First-principles data

According to r2SCAN, a freestanding [0001]-oriented nanowire, 0.82 nm in diameter, of hexagonal VSi2 (P6_222) (27-atom V9Si18 repeat unit) (remark: magnetic here, unlike the bulk, perhaps spuriously) has a mean change in bond length after relaxation, relative to the as-cut structure of -0.6 % and a maximum internuclear distance across the wire of 7.4 Å. At the r2SCAN level, a freestanding [001]-oriented nanowire, 0.61 nm in diameter, of orthorhombic PdSi (Pnma) (12-atom Pd6Si6 repeat unit) shows a mean change in bond length after relaxation, relative to the as-cut structure of -3.5 % and a maximum internuclear distance across the wire of 5.2 Å. At the r2SCAN level, a freestanding [2-1-10]-oriented nanowire, 1.18 nm in diameter, of trigonal Pt2Al3 (P-3m1) (29-atom Al17Pt12 repeat unit) (remark: partly reconstructed from the ideal cut) shows a mean change in bond length after relaxation, relative to the as-cut structure of -1.0 % and a maximum internuclear distance across the wire of 11.6 Å. At the r2SCAN level, a free-standing 1.15 nm diameter [2-1-10] nanowire of Ta2N (P-3m1) (24 atoms per repeat, as Ta16N8) (remark: magnetic here, unlike the bulk, perhaps spuriously) shows a mean change in bond length after relaxation, relative to the as-cut structure of -1.4 % and a maximum internuclear distance across the wire of 10.5 Å.